Computed values

compound; system; functional; remark; result
the Σ99 (771)[1-10] symmetric tilt grain boundary in fcc Cu; pulled along its normal at 0 K with the lateral lattice held, 66-site bicrystal 2.5 Å across at its narrowest with boundaries 12 Å apart, 450 eV cutoff, strain counted from the clean bicrystal's length, tension positive; PBEsol; "a lower structure of the boundary exists; a rearranged structure's, as it has already given way in part"; "normal stress σn (ε = 9%) 9.4 GPa; normal stress σn (ε = 12%) 13.8 GPa; normal stress σn (ε = 15%) 17.6 GPa; normal stress σn (ε = 18%) 20.5 GPa; normal stress σn (ε = 21%) 22.5 GPa; normal stress σn (ε = 21.75%) 22.9 GPa"
Pb replacing Al at the Σ7 (321)[-111] symmetrical tilt grain boundary in face-centred cubic Al; one Pb atom per 0.30 nm² of boundary, pulled along its normal at 0 K with the lateral lattice held, 52-site bicrystal 4.9 Å across at its narrowest with boundaries 14 Å apart, strain counted from the clean bicrystal's length, tension positive; RPBE; not fully relaxed; "normal stress σn (ε = 21%) 3.6 GPa; normal stress σn (ε = 24%) 3.4 GPa"
the Σ3 (111)[1-10] symmetric tilt grain boundary in fcc Ag; pulled along its normal at 0 K with the lateral lattice held, 12-site bicrystal 2.9 Å across at its narrowest with boundaries 14 Å apart, 450 eV cutoff, strain counted from the clean bicrystal's length, tension positive; RPBE; -; "normal stress σn (ε = 0%) -0.9 GPa; normal stress σn (ε = 3%) 2.4 GPa; normal stress σn (ε = 6%) 4.9 GPa; normal stress σn (ε = 9%) 6.9 GPa; normal stress σn (ε = 12%) 8.4 GPa; normal stress σn (ε = 15%) 9.2 GPa"